Simulation summary

compound & space group & functional & result \\
\hline
orthorhombic Ru2AgP3 & Cmc2_1, orthorhombic & r2SCAN+rVV10 & V/N 14.8 Å³/atom \\
orthorhombic MnTeCl6 & Pnn2, orthorhombic & r2SCAN+rVV10 & magnetic moment per atom 0.00 μB per atom \\